formula	space group	case	measured	functional	remark	result
MgZnSe2	R3m	-	-	DFT (PBE)	-	lowest optical phonon at the zone centre (negative if imaginary) 53.81 cm⁻¹
HfN₂Zr (110) surface	P4/mmm	6.8 Å thin film	-	WC	-	calculated band gap 0.00 eV
MgNa₂Sn (101̄0) surface	P6₃/mmc	13.0 Å thin film	-	PW91	-	calculated band gap 0.00 eV
beta-N₄Si₃ (0001) surface	-	5.8 Å thin film	N4Si3 (phase not stated): mean surface energy = 1.8 J/m² (clean powder surface)	DFT (PBE)	doubtful: it includes the strain energy of another functional's geometry	surface energy 2.58 J/m²
C₂TaV	-	film with its surfaces parallel to the (112̄0) planes, thickness ≈ 9 Å, indexed as {110} in the underlying cubic cell	-	WC	-	density of states within about 0.2 eV of the Fermi level 0.456 states/eV per atom
InGaO3	R32	-	-	r2SCAN meta-GGA	doubtful	hole mass (harmonic mean over directions) 1.997 m_e
MoPdS₆Ti	Cm	-	-	PBE+D3(BJ)	-	lattice constant a 11.38 Å; lattice constant b 3.148 Å; lattice constant c 9.624 Å; density 4.659 g/cm³; mean distance to the nearest neighbour 2.378 Å; β of the conventional cell 113.8 °
GeO₄Sn₃	P2₁	two-dimensional (2D) nanosheet, 2-layer slab	-	rev-vdW-DF2	-	calculated smallest direct gap 1.837 eV